Calculated properties

an extra Ru atom in amorphous La2O3, mean over cells' lowest sites by r2SCAN meta-GGA (remark: not checked against measurements; a learned potential made the glass) => (4+/3+) level relative to the valence band maximum 0.97 eV
WO3 (No. 14), ruthenium at an interstitial site (Ru_i) by DD-RSH-CAM (remark: a lower state may be missing; a less sure level; may be too shallow; less sure for a partly filled d or f shell; this method missed its lab check) => (2+/1+) level relative to the valence band maximum 3.46 eV, (2+/1+) level's depth below the conduction band minimum 0.40 eV
cubic ZnS, fluorine at an interstitial site (F_i) by r2SCAN with HSE06 band edges (remark: a lower state may be missing; the host's gap may be too narrow) => (1+/1-) level relative to the valence band maximum 0.54 eV, (1+/1-) level's depth below the conduction band minimum 2.84 eV
Ge4Se3S (No. 2), silicon-on-selenium substitution (Si_Se), alloy with ordered site occupancy, 2i crystallographic site with 3 adjacent germanium atoms, 2.57 Å away on average by r2SCAN+rVV10 with HSE06 band edges (remark: a charge may not be stable) => (4+/2+) level relative to the valence band maximum 0.05 eV, (4+/2+) level's depth below the conduction band minimum 1.41 eV, (2+/0) level relative to the valence band maximum 0.22 eV, (2+/0) level's depth below the conduction band minimum 1.24 eV
4H-SiC, complex of nitrogen at an interstitial site and a nitrogen-on-carbon substitution (N_i–N_C), minimum-energy configuration at every charge state by r2SCAN meta-GGA (remark: its two charges lie on unlike sites or axes; not checked against measurements) => (1+/0) level relative to the valence band maximum 0.46 eV, pressure coefficient of the energy separation from the VBM up to the (+1/0) level 5 meV/GPa, linear pressure coefficient of E_CBM − ε(+1/0) -3 meV/GPa
rhombohedral YOF (No. 166), nitrogen-on-oxygen substitution (N_O) by HSE06 hybrid DFT (remark: a charge may not be stable; an unsure finite-size correction; the carriers may be the host's own; the host's gap may be too narrow; not checked against measurements) => (5+/4+) level relative to the valence band maximum 0.27 eV, (5+/4+) level's depth below the conduction band minimum 6.37 eV
α-Al2O3 (No. 167), complex of a silicon-on-aluminum substitution and a carbon-on-aluminum substitution (Si_Al–C_Al), minimum-energy configuration at every charge state by HSE06 hybrid DFT (remark: not checked against measurements) => (2+/1+) level relative to the valence band maximum 4.37 eV, pressure coefficient of the energy separation from the VBM up to the (+2/+1) level -18 meV/GPa, linear pressure coefficient of E_CBM − ε(+2/+1) 69 meV/GPa
ScAl7N8 (No. 8), silver at an interstitial site (Ag_i), ordered phase of the alloy by G0W0 from r2SCAN + r2SCAN relaxation energies (remark: a lower state may be missing; less sure for a partly filled d or f shell; a charge may not be stable; an unsure finite-size correction; the carriers may be the host's own; the host's gap may be too narrow; not converged with the cell's size; not checked against measurements) => (3+/2+) level relative to the valence band maximum 0.07 eV
wurtzite GaN (P63mc), F on N's site next to In on Ga's site, in its lowest form at each charge by r2SCAN meta-GGA (remark: not checked against measurements) => (2+/0) level relative to the valence band maximum 1.78 eV, pressure coefficient of the energy separation from the VBM up to the (+2/0) level -7 meV/GPa, linear pressure coefficient of E_CBM − ε(+2/0) 43 meV/GPa
baddeleyite (ZrO2), arsenic-on-oxygen substitution (As_O), O site type: 3 × Zr at mean 2.09 Å, spin polarization 1 μB at q = +6 and 0 μB at q = +5, metastable minimum used for q = +5 by HISS (remark: it has rearranged away from the named sites; one charge is never the lowest (negative U); an unsure charge correction; this method missed its lab check) => (6+/5+) level relative to the valence band maximum 1.54 eV, (6+/5+) level's depth below the conduction band minimum 4.59 eV
Ga7AlAs8 (No. 216), rhodium-on-aluminum substitution (Rh_Al), ordered phase of the alloy by r2SCAN with HSE06 band edges (remark: spin-orbit coupling matters here, and is left out; less sure for a partly filled d or f shell; a charge may not be stable) => (1-/2-) level relative to the valence band maximum 1.39 eV, (1-/2-) level's depth below the conduction band minimum 0.09 eV
beta-Si3N4, complex of hydrogen at an interstitial site and a nitrogen vacancy (H_i–V_N), N site type: 3 × Si at mean 1.74 Å, spin polarization 1 μB at q = -1 and 0 μB at q = -2, metastable minimum used for q = -2 by HSE06 hybrid DFT (remark: one charge is never the lowest (negative U)) => (1-/2-) level relative to the valence band maximum 3.96 eV, (1-/2-) level's depth below the conduction band minimum 1.81 eV
cubic BAs, Er replacing B by DD-RSH-CAM (remark: not converged with the cell's size; a charge may not be stable; 4f levels left out) => (2+/1+) level relative to the valence band maximum 0.28 eV, (2+/1+) level's depth below the conduction band minimum 1.51 eV
alpha-Ga2O3 (No. 167), gold at an interstitial site (Au_i) by HSE06 hybrid DFT (remark: a lower state may be missing; spin-orbit coupling matters here, and is left out; less sure for a partly filled d or f shell; an unsure finite-size correction; the host's gap may be too narrow; the guest may have taken a host atom's site; this method missed its lab check) => (5+/4+) level relative to the valence band maximum 1.08 eV, (5+/4+) level's depth below the conduction band minimum 3.55 eV
Si2CN4 (No. 41), manganese-on-silicon substitution (Mn_Si) by HSE06 hybrid DFT (remark: less sure for a partly filled d or f shell; the host's gap may be too narrow; this method missed its lab check) => (1+/0) level relative to the valence band maximum 0.69 eV, (1+/0) level's depth below the conduction band minimum 5.10 eV, (0/1-) level relative to the valence band maximum 1.71 eV, (0/1-) level's depth below the conduction band minimum 4.07 eV, (1-/2-) level relative to the valence band maximum 3.03 eV, (1-/2-) level's depth below the conduction band minimum 2.75 eV
low quartz (SiO2), complex of an oxygen vacancy and a carbon-on-silicon substitution (V_O–C_Si), total magnetization (μB): 1 for q = +1, 0 for q = 0, metastable minimum for q = 0 by HSE06 hybrid DFT (remark: one charge is never the lowest (negative U)) => (1+/0) level relative to the valence band maximum 3.36 eV, (1+/0) level's depth below the conduction band minimum 4.47 eV